Computed values

Formula  Symmetry  Case  Theory  Remark  Net p spin on the atom (in its PAW sphere) [electrons]
hexagonal GaN  -  (Si_Ga–Nᵢ) defect complex, charge +1, spin 1/2, about Cs symmetry, nucleus: N with 1 N at 1.35 Å, 1 Si at 1.69 Å and 1 Ga at 1.94 Å, part of the defect, 1.35 Å from the atom with the most spin  HSE06  -  0.101
rutile GeO₂  -  (Al_Ge–Ga_Ge) defect complex, charge -1, spin 1/2, about Cs symmetry, nucleus: O with 2 Ge at 1.86 to 1.87 Å and 1 Al at 1.88 Å, 2.67 Å from the atom with the most spin, mean of 2 alike  HSE06  -  0.020
C-type Y₂O₃  -  (Ca_Y–Ca_Y) defect complex, charge -1, spin 1/2, on the Y site with 6 O at a mean 2.28 Å and the Y site with 6 O at a mean 2.28 Å, about C1 symmetry, nucleus: O with 2 Y at 2.29 to 2.32 Å and 2 Ca at 2.49 to 2.63 Å, with the most spin  HSE06  this charge is never the stable one  0.663
wurtzite AlN  -  (Ge_Al–Ge_Al) defect complex, charge -1, spin 1/2, about Cs symmetry, nucleus: N with 3 Al at 1.86 to 1.89 Å and 1 Ge at 2.03 Å, 4.34 Å from the atom with the most spin, mean of 2 alike  HSE06  this charge is never the stable one  0.024
hexagonal La₂O₃  P3̄m1, trigonal  Cr_La defect, charge 0, spin 3/2, about Cs symmetry, nucleus: O with 1 Cr at 1.86 Å and 3 La at 2.37 to 2.39 Å, 1.86 Å from the atom with the most spin  HSE06  -  0.013
periclase (MgO)  -  (B_Mg–Hᵢ) defect complex, charge +1, spin 1/2, about Cs symmetry, nucleus: O with 1 H at 1.15 Å and 5 Mg at 2.12 to 2.14 Å, 2.62 Å from the atom with the most spin  HSE06  this charge is never the stable one  0.127
monoclinic ZrO2  P21/c  Ge on Zr's site next to Ge on Zr's site, charge +1, spin 1/2, about Ci symmetry, nucleus: O with 3 Zr at 2.09 to 2.19 Å, 2.5 Å from the atom with the most spin, mean of 2 alike  HSE06  -  0.013
HfO₂  Pca2₁, orthorhombic  La_Hf defect, charge +1, spin 1, about C1 symmetry, nucleus: O with 1 O at 2.08 Å and 4 Hf at 2.20 to 2.30 Å, 6.36 Å from the atom with the most spin  HSE06  a lower, rearranged state exists; the defect's images may have set the spin's place; the electron may be partly the host's own  0.331
HfSiO4  I41/amd  La on Hf's site next to Si on Hf's site, charge -2, spin 1/2, about C1 symmetry, nucleus: O with 1 Si at 1.60 Å and 1 Hf at 2.10 Å, 2.6 Å from the atom with the most spin  HSE06  -  0.021
β-Ga₂O₃  -  Sb_Ga defect, charge +1, spin 1/2, on the Ga site with 6 O at a mean 2.00 Å, about Cs symmetry, nucleus: O with 2 Ga at 1.86 to 1.99 Å and 1 Sb at 2.05 Å, 2.05 Å from the atom with the most spin, mean of 2 alike  HSE06  this charge is never the stable one  0.079
bixbyite In₂O₃  -  Os_In defect, charge +2, spin 3/2, on the In site with 6 O at a mean 2.18 Å, about S6 symmetry, nucleus: O with 4 In at 2.10 to 2.26 Å, 4.05 Å from the atom with the most spin, mean of 6 alike  HSE06  -  0.015
h-BN  -  (O_N–O_N) defect complex, at the measured lattice, charge -1, spin 1/2, about C1 symmetry, nucleus: O with 2 B at 1.40 to 1.41 Å, part of the defect, 1.41 Å from the atom with the most spin  HSE06  -  0.059
alpha-Al2O3  R-3c  Ge on Al's site next to Si on Al's site, charge +1, spin 1/2, about C1 symmetry, nucleus: O with 3 Al at 1.85 to 1.98 Å and 1 Ge at 1.95 Å, 1.95 Å from the atom with the most spin  HSE06  this charge is never the stable one  0.100
beta-Si₃N₄  P6₃/m, hexagonal  (P_Si–Ti_Si) defect complex, charge -2, spin 1/2, about C1 symmetry, nucleus: N with 1 P at 1.66 Å, 1 Si at 1.69 Å and 1 Ti at 1.94 Å, 1.94 Å from the atom with the most spin  HSE06  -  -0.009
ordered Hf₀.₅Zr₀.₅O₂  Pc, monoclinic  (Mg_Hf–Y_Hf) defect complex, polar orthorhombic phase, Hf and Zr in alternate (001) planes, charge 0, spin 1/2, about C1 symmetry, nucleus: O with 2 Zr at 2.03 to 2.06 Å and 1 Y at 2.25 Å, 2.66 Å from the atom with the most spin  HSE06  a lower, rearranged state exists  0.023
sinoite (Si₂N₂O)  -  (Al_Si–Al_Si) defect complex, charge +1, spin 3/2, about C1 symmetry, nucleus: O with 2 Si at 1.61 to 1.65 Å, 4.16 Å from the atom with the most spin  HSE06  -  0.027